substitutional La at the Al site in an amorphous Al₂O₃ stack between TaN(001) electrodes with 4.8 extra O/nm², 2.6 Å from the electrode's outer plane at interface 1, at a site bonded to 4 O, 8.0×10¹³ per cm² / HSE06 (remark: one site in one model) / Bader electron transfer from the defect to the electrode 0.06 / Bader effective charge of the La atom (negative = electrons gained) 2.16 e
V_O in a TiN(001)/a-Al₂O₃/TiN(001) stack, 5.3 Å from the electrode's outer plane at interface 2, in the amorphous Al2O3, at a site bonded to 3 Al, 8.6×10¹³ per cm² / LAK (remark: one site in one model; unstable Bader basins) / Bader electron transfer from the defect to the electrode -0.03
Cl substituting for O in a stack of amorphous SiO₂ sandwiched between Mo(110) electrodes, with 1.8 nm⁻² of excess O, 2.0 Å from the electrode's outer plane at interface 1, at a site bonded to 2 Mo + 1 Si, 8.9×10¹³ per cm² / r2SCAN (remark: one site in one model; the defect moves or rebonds away from this site; includes another atom's leaving its site) / Bader electron transfer from the defect to the electrode -0.66 / minimum bond length at the Cl atom (Cl–Mo bond) 2.44 Å / Bader effective charge of the Cl atom (negative = electrons gained) -0.60 e
Cl at the position of one O atom in amorphous HfO₂ between Pt(111) electrodes, 2.1 Å from the electrode's outer plane at interface 1, at a site bonded to 2 Hf + 1 Pt, 9.9×10¹³ per cm² / HSE06 (remark: one site in one model; includes another atom's leaving its site; run without spin) / Bader electron transfer from the defect to the electrode 0.41 / Bader effective charge of the Cl atom (negative = electrons gained) -0.56 e
Y_Hf defect in a Mo(110)/monoclinic HfO₂(010)/Mo(110) capacitor (O excess of 5.6 nm⁻²), 3.0 Å from the electrode's outer plane at interface 1, in the monoclinic HfO2, at a site bonded to 7 O, 9.4×10¹³ per cm² / r2SCAN (remark: one site in one model; includes another atom's leaving its site) / Bader electron transfer from the defect to the electrode -0.46 / minimum bond length at the Y atom (Y–O bond) 2.16 Å / Bader effective charge of the Y atom (negative = electrons gained) 2.19 e
interstitial H atom in a symmetric Pt(111)/amorphous SiO₂/Pt(111) structure, 1.7 Å from the electrode's outer plane at interface 1, 9.9×10¹³ per cm² / r2SCAN (remark: one site in one model) / Bader electron transfer from the defect to the electrode 0.02 / minimum bond length at the H atom (H–Pt bond) 1.54 Å / Bader effective charge of the H atom (negative = electrons gained) 0.03 e
interstitial Cl in the stack Mo(110)/amorphous Al₂O₃/Mo(110), with 6.2 additional O/nm², 2.2 Å from the electrode's outer plane at interface 1, 8.9×10¹³ per cm² / HSE06 (remark: one site in one model; includes another atom's leaving its site) / Bader electron transfer from the defect to the electrode -0.41 / Bader effective charge of the Cl atom (negative = electrons gained) -0.83 e
oxygen vacancy in an O-rich W(110)/a-Al₂O₃/W(110) stack (6.2 additional O per nm²), 7.5 Å from the electrode's outer plane at interface 1, in the amorphous Al2O3, at a site bonded to 3 Al, 8.8×10¹³ per cm² / HSE06 (remark: one site in one model; unstable Bader basins) / Bader electron transfer from the defect to the electrode 0.97
C in place of O in the a-SiO₂ stack between TaN(001) electrodes, with an added 4.0 O/nm², 2.3 Å from the electrode's outer plane at interface 1, at a site bonded to 1 Si + 1 Ta, 8.0×10¹³ per cm² / r2SCAN (remark: one site in one model) / Bader electron transfer from the defect to the electrode -0.22 / minimum bond length at the C atom (C–Si bond) 1.78 Å / Bader effective charge of the C atom (negative = electrons gained) -1.70 e
V_O defect in the TiN(001)–m-HfO₂(010)–TiN(001) sandwich, 2.0 Å from the electrode's outer plane at interface 1, at a site bonded to 3 Hf + 1 Ti, 9.4×10¹³ per cm² / r2SCAN (remark: one site in one model) / Bader electron transfer from the defect to the electrode 0.25 / shortest Hf-Ti distance across the vacancy 3.10 Å
F substituting for O in a stack of amorphous SiO₂ sandwiched between Ru(0001) electrodes, with 1.1 nm⁻² of excess O, 4.6 Å from the electrode's outer plane at interface 1, in the amorphous SiO2, at a site bonded to 2 Si, 10.5×10¹³ per cm² / HSE06 (remark: one site in one model; includes a false magnetism of the electrode) / Bader electron transfer from the defect to the electrode -0.16 / minimum bond length at the F atom (F–Si bond) 1.56 Å / Bader effective charge of the F atom (negative = electrons gained) -0.86 e
N replacing O in the TiN(001)/m-ZrO₂(010)/TiN(001) stack with 5.5 additional O per square nanometre, 0.7 Å from the electrode's outer plane at interface 1, at a site bonded to 1 Ti + 2 Zr, 9.2×10¹³ per cm² / HSE06 (remark: one site in one model; the defect moves or rebonds away from this site; includes another atom's leaving its site) / Bader electron transfer from the defect to the electrode 0.14 / Bader effective charge of the N atom (negative = electrons gained) -1.00 e
Al substituting for Zr in an orthorhombic Hf₀.₅Zr₀.₅O₂ capacitor with TiN(111) electrodes and 5.6 additional O atoms per nm², 3.1 Å from the electrode's outer plane at interface 2, in the orthorhombic Hf0.5Zr0.5O2, at a site bonded to 6 O, 6.3×10¹³ per cm² / PBEsol (remark: one site in one model) / Bader electron transfer from the defect to the electrode -0.35 / Bader effective charge of the Al atom (negative = electrons gained) 2.51 e
oxygen vacancy in a metal-insulator-metal structure with amorphous Al₂O₃ and Ru(0001) electrodes, 3.5 Å from the electrode's outer plane at interface 1, in the amorphous Al2O3, at a site bonded to 3 Al, 10.5×10¹³ per cm² / LAK (remark: one site in one model) / Bader electron transfer from the defect to the electrode 1.17
V_O in a monoclinic-HfO₂(001) stack between Ti₃AlC(001) electrodes, 2.0 Å from the electrode's outer plane at interface 1, at a site bonded to 2 Hf + 1 Ti, 7.5×10¹³ per cm² / LAK (remark: one site in one model) / Bader electron transfer from the defect to the electrode 0.19
Cl on O's site in a stack of amorphous HfO2 and amorphous SiO2 between TiN(001) electrodes with 1.7 more O per nm², 2.4 Å from the electrode's outer plane at interface 1 (with the amorphous HfO2), at a site bonded to 2 Hf + 1 Ti, 8.6×10¹³ per cm² / LAK (remark: one site in one model) / Bader electron transfer from the defect to the electrode 0.52 / Bader effective charge of the Cl atom (negative = electrons gained) -0.71 e
Si_Hf in the TaN(001)/m-HfO₂(001)/TaN(001) stack, 2.5 Å from the electrode's outer plane at interface 1, at a site bonded to 1 N + 6 O, 7.5×10¹³ per cm² / PBEsol (remark: one site in one model) / Bader electron transfer from the defect to the electrode 0.16 / Bader effective charge of the Si atom (negative = electrons gained) 3.10 e
interstitial O in a stack of amorphous Ta2O5 between TiN(001) electrodes, 1.9 Å from the electrode's outer plane at interface 2, 8.6×10¹³ per cm² / r2SCAN (remark: one site in one model) / Bader electron transfer from the defect to the electrode -0.72 / minimum bond length at the O atom (O–Ti bond) 1.96 Å / Bader effective charge of the O atom (negative = electrons gained) -1.21 e
F at the position of one O atom in amorphous HfO₂ between Ru(0001) electrodes, 3.0 Å from the electrode's outer plane at interface 1, in the amorphous HfO2, at a site bonded to 3 Hf + 1 Ru, 10.5×10¹³ per cm² / PBEsol (remark: one site in one model; the defect moves or rebonds away from this site; includes another atom's leaving its site) / Bader electron transfer from the defect to the electrode 0.29 / Bader effective charge of the F atom (negative = electrons gained) -0.78 e
interstitial H in the stack W(110)/amorphous HfO₂/W(110), with 6.2 additional O/nm², 1.2 Å from the electrode's outer plane at interface 1, 8.8×10¹³ per cm² / PBEsol (remark: one site in one model) / Bader electron transfer from the defect to the electrode -0.28 / Bader effective charge of the H atom (negative = electrons gained) -0.37 e
N on O's site in a stack of amorphous ZrO2 between Pt(111) electrodes, 1.0 Å from the electrode's outer plane at interface 1, at a site bonded to 1 Pt + 3 Zr, 9.9×10¹³ per cm² / HSE06 (remark: one site in one model; the defect moves or rebonds away from this site; run without spin) / Bader electron transfer from the defect to the electrode 0.09 / Bader effective charge of the N atom (negative = electrons gained) -0.89 e
Cl substituting for O in a stack of amorphous SiO₂ sandwiched between W(110) electrodes, with 1.8 nm⁻² of excess O, 2.2 Å from the electrode's outer plane at interface 1, at a site bonded to 1 Si + 2 W, 8.8×10¹³ per cm² / HSE06 (remark: one site in one model; the defect moves or rebonds away from this site) / Bader electron transfer from the defect to the electrode -0.15 / Bader effective charge of the Cl atom (negative = electrons gained) -0.61 e